Computed values

ordered VSe0.5S1.5 (C2/m)
functional: r2SCAN+rVV10
net moment: 0.34 μB per atom

Ba2SrIn (P4mm)
functional: DFT (r2SCAN)
net moment: 0.00 μB per atom

MnGeTe4 (P2/m)
functional: r2SCAN+rVV10
net moment: 0.48 μB per atom

RbTa2Se4 (C2/m)
functional: r2SCAN+rVV10
net moment: 0.00 μB per atom

Cs2RbMnO4 (Imm2)
functional: r2SCAN+U
net moment: 0.25 μB per atom

Sr2CuUO6 (C2/m)
functional: DFT (r2SCAN)
net moment: 0.00 μB per atom

V2CuAl (I4/mmm)
functional: DFT (r2SCAN)
net moment: 0.00 μB per atom

Ba8V7O22 (C2/m)
functional: r2SCAN+U
net moment: 0.19 μB per atom